Within PBEsol+SOC, Ir5VNb2 [Amm2] is found to have a D(E) averaged from about 0.4 eV below to about 0.4 eV above EF of 0.775 states/eV per atom, a largest local magnetic moment (spin contribution) of 0.560 μ_B and a maximum absolute local orbital moment of 0.006 μ_B. Within LDA, an In2AuPd(110) slab [P4/mmm] (9.4 Å thick) (remark: doubtful: it includes the strain energy of another functional's geometry) is found to have a surface energy of 0.99 J m⁻². Within HISS, the (100) surface of Ga5NAs4 [Imm2] (3.8 Å film) is found to have a calculated smallest direct gap of 2.933 eV. Neutral antisite Nb on the Ti sublattice in TiNbCSn [P-3m1] (32-atom host supercell, chemical potentials taken from the elemental phases) was studied in r2SCAN+SOC (remark: doubtful: it includes the strain energy of another functional's geometry), where its defect formation energy equals 0.64 eV. The (10-10) face of magnesium germanide (Mg2Ge) [P-62m] (12.3 Å thick) was studied in MS-B86bl, where its calculated VBM–CBM gap equals 0.00 eV. When bulk Mg2Ge (Fm-3m) is measured, the band gap is 0.55 eV (polycrystal, thermal gap, extrapolated to 0 K). an OsCoF6(11-20) slab [R-3] (13.0 Å thick) was studied in vdW-DF2 (remark: doubtful), where its workfunction equals 6.93 eV. Tc substituting for Re in Ba2CoReO6 [Fm-3m] (1 in 4) was studied in r2SCAN (remark: not the ground state; doubtful), where its total magnetization of the cell equals 14 μ_B. Within HSE06, a (110) film of SrCa2Al (about 8 Å thick (on the ordered crystal's own axes), with Sc for the outermost Ca) is found to have a workfunction of 3.07 eV. Within r2SCAN+D3(BJ), Zn substituting for Bi in skippenite (Bi2Se2Te) [R-3m] (1 in 14) is found to have an a of 4.211 Å, a unit-cell parameter c of 29.76 Å, a mean dopant–neighbour distance over the 6 closest atoms of 3.167 Å and a change in cell volume per atom of -1.776 %. Bi2In2Au3 [C2/m] was studied in r2SCAN, where its atomic volume equals 25.3 Å³ per atom. A neutral Hf vacancy (next to 4 Ge) in Hf3Ge [P1] (supercell size: 32 atoms) was studied in HSE06, where its D(E) averaged from about 0.4 eV below to about 0.4 eV above EF equals 0.656 states/eV per atom. Within r2SCAN+D3(BJ), As substituting for S (next to 3 Mo) in MoTaS4 [P-6m2] (1/16 substitution) is found to have an a of 3.266 Å, a unit-cell parameter c of 12.16 Å, a mean dopant–neighbour distance over the 3 closest atoms of 2.533 Å and a change in cell volume per atom of 0.341 %. La2GdO3 [P-3m1] was studied in SevenNet-l3i5 (machine-learned potential), where its shear modulus (VRH average) equals 55.98 GPa, its E_VRH equals 148.4 GPa, its elastic stiffness coefficient c11 equals 216.9 GPa, its elastic stiffness coefficient c12 equals 103.7 GPa, its elastic stiffness coefficient c13 equals 107.3 GPa and its elastic stiffness coefficient c33 equals 203.6 GPa. Within r2SCAN, a SiGe(100) slab [Fmmm] (13.7 Å layer with hydrogen surface passivation) is found to have a calculated smallest direct gap of 1.094 eV. ZnBa2NAs [P21/m] was studied in MS-PBEl, where its formation energy per atom equals -0.76 eV atom⁻¹. Within MACE-MPA-0 (machine-learned potential), a neutral Zn interstitial in MgZn5S5Se [R3m] (36-atom cell, from the pure elements) is found to have a defect formation energy of 2.55 eV. Within PBEsol, Zn substituting for Mn in MnCrV2 [P4/mmm] (1/8 substitution) is found to have a D(E) averaged from about 0.4 eV below to about 0.4 eV above EF of 0.708 states/eV per atom. Within mBEEF, a neutral In vacancy (site 1 of 3) in GaIn3P2Sb2 [Pm] (32-atom host supercell, chemical potentials taken from the elemental phases) (remark: doubtful: it includes the strain energy of another functional's geometry) is found to have a defect formation energy of 1.88 eV. Within SCAN+rVV10, Cu substituting for In in wurtzite indium arsenide (1/18 substitution) is found to have a calculated HOMO-LUMO energy gap ΔEHL of 0.000 eV. PtCo4Ni3 [Pmm2] was studied in PBEsol, where its D(E) averaged from about 0.4 eV below to about 0.4 eV above EF equals 1.171 states/eV per atom, its degree of spin polarisation around EF equals -62.65 % and its largest local magnetic moment (spin contribution) equals 1.774 μ_B. Within r2SCAN, a Ga4Mn5V(110) slab [P4/mmm] (8.0 Å thick) (remark: doubtful) is found to have a D(E) averaged from about 0.2 eV below to about 0.2 eV above EF of 0.566 states/eV per atom, a degree of spin polarisation around EF of -23.61 % and a largest local magnetic moment (spin contribution) of 3.524 μ_B. Within r2SCAN, a neutral Ca vacancy (next to 1 As, 3 Br and 2 P) in Ca4PAsBr2 [P2/m] (32-atom host supercell, chemical potentials taken from the elemental phases) is found to have a defect formation energy of 4.81 eV. Within r2SCAN, Al2Co3Ti2 [R3m] is found to have an atomic volume of 13.5 Å³ per atom. α-silver metavanadate was studied in HISS, where its calculated VBM–CBM gap equals 3.66 eV. The (11-20) surface of La2Au6Al [P-3m1] (6.3 Å film) was studied in WC (remark: doubtful: it includes the strain energy of another functional's geometry), where its surface energy equals 1.25 J m⁻². Ag substituting for Cu in GaCuBe2Se4 [I-42m] (1/4 substitution) was studied in r2SCAN, where its calculated widest DOS gap near the Fermi level EF equals 1.997 eV and its calculated HOMO-LUMO energy gap ΔEHL equals 1.997 eV. Within PBEsol, a Cs3Cl2Br(10-10) slab [P-3m1] (12.8 Å thick) is found to have a surface energy of 0.28 J m⁻². Within PBEsol, ScCr2Te4 [C2/m] is found to have a shortest interatomic distance d_min of 2.681 Å. Within PET-OMAD-S (machine-learned potential), Ga8Pt6Ge [R-3] is found to have a shear modulus (VRH average) of 40.20 GPa, an E_VRH of 110.1 GPa, an elastic stiffness coefficient c11 of 183.6 GPa, an elastic stiffness coefficient c12 of 106.7 GPa, an elastic stiffness coefficient c13 of 117.5 GPa and an elastic stiffness coefficient c33 of 225.9 GPa. Within MS-B86bl, a neutral Fe-on-Ga antisite in FeGa4 [Im-3m] (25-atom cell) is found to have a D(E) averaged from about 0.4 eV below to about 0.4 eV above EF of 0.429 states/eV per atom, a degree of spin polarisation around EF of 29.01 %, a total magnetization of the cell of 7.601 μ_B and a largest local magnetic moment (spin contribution) of 2.012 μ_B. Within BEEF-vdW, orthorhombic tungsten phosphide is found to have a D(E) averaged from about 0.2 eV below to about 0.2 eV above EF of 0.395 states/eV per atom. Within r2SCAN, a MnTi4Se8(001) slab [F-43m] (5.2 Å thick) is found to have a D(E) averaged from about 0.2 eV below to about 0.2 eV above EF of 0.626 states/eV per atom, a degree of spin polarisation around EF of 97.90 % and a largest local magnetic moment (spin contribution) of 4.406 μ_B.